Simulation summary

crystal & system & theory & remark & ¹⁷O quadrupolar coupling constant C_Q [MHz] \\
\hline
amorphous InGaZnO4 & O atom (bonded to 1 In and 3 Zn; 3.08 Å from the defect) at interstitial H (charge +1; as a hydroxyl; nearest metals Ga at 2.5 Å, In at 2.6 Å, In at 2.7 Å, In at 2.9 Å and Ga at 2.9 Å) & LAK on r²SCAN geometries & such values missed their lab check; a learned potential made the glass; includes a lasting rearrangement of the glass & -0.96 \\